Simulation summary

crystal  symmetry  system  theory  result
YPuBr₅  P2₁/m  -  r2SCAN+rVV10  yttrium site moment 0.11 Bohr magnetons; plutonium site moment 5.28 Bohr magnetons
Ag₂HgSiS₄  Pmn2₁  aluminum substituting for silicon  HSE  (+/0) charge transition level above the VBM 0.07 eV; (+/0) charge transition level below the CBM 1.58 eV; (0/−) charge transition level above the VBM 0.07 eV; (0/−) charge transition level below the CBM 1.58 eV